compound & symmetry & case & theory & remark & result \\
\hline
scandium trialuminide & - & close-packed ledge of type A, with a fourfold microfacet, on (111)-oriented surfaces, L12 structure, unreconstructed, one layer high, from the vicinal (112) surface with terraces 6.7 Å wide, lowest-energy edge termination in PBEsol at midway chemical potentials, whose least coordinated atom is Sc with 7 neighbours, with 0.33 more Sc atoms per period than the crystal and its terraces would have & r2SCAN+rVV10 on rescaled PBEsol geometries & this method missed its lab check & E_step per period (μ halfway between the pure-element limits) 484 meV; E_step per unit length (μ midway between the pure-element limits) 83.9 meV/Å; formation energy per step period at the chemical potential of elemental aluminum 810 meV; formation energy per step period at the chemical potential of elemental scandium 159 meV \\
nickel disilicide & - & close-packed ledge of type A, with a fourfold microfacet, on (111)-oriented surfaces, C1 (fluorite) structure, non-reconstructed stepped (223) surface, whole Si-Ni-Si sandwich outermost, one-layer steps between 15.4 Å terraces, energetically second most favourable edge in PBEsol halfway between the chemical potential limits, edge coordination down to 5 at Si, surplus of 1 Si per step period over crystal and terraces & LDA on rescaled PBEsol geometries & the same calculation in r2SCAN+rVV10 missed its lab check & E_step per period (μ halfway between the pure-element limits) 970 meV; E_step per unit length (μ midway between the pure-element limits) 255.7 meV/Å; formation energy per step period at the chemical potential of elemental nickel 1315 meV; formation energy per step period at the chemical potential of elemental silicon 624 meV \\
moly disilicide & - & step edge parallel to [1-11] between (110) terraces, C11b structure, unreconstructed, one layer high, from the vicinal (2 1 -1) surface with terraces 5.9 Å wide, third lowest-energy edge termination in PBEsol at midway chemical potentials, whose least coordinated atom is Mo with 5 neighbours, with 1 fewer Si atom per period than the crystal and its terraces would have & r2SCAN+rVV10 on rescaled PBEsol geometries & this method missed its lab check & E_step per period (μ halfway between the pure-element limits) 1604 meV; E_step per unit length (μ midway between the pure-element limits) 355.3 meV/Å; formation energy per step period at the chemical potential of elemental molybdenum 1237 meV; formation energy per step period at the chemical potential of elemental silicon 1971 meV \\
Rh & Fm-3m & step along [011] on the (100) surface, unreconstructed, one layer high, from the vicinal (11 -1 1) surface with terraces 14.7 Å wide & r2SCAN+rVV10 on rescaled PBEsol geometries & this method missed its lab check & energy to form one repeat length of step edge 222 meV; step formation energy β per unit length 82.6 meV/Å \\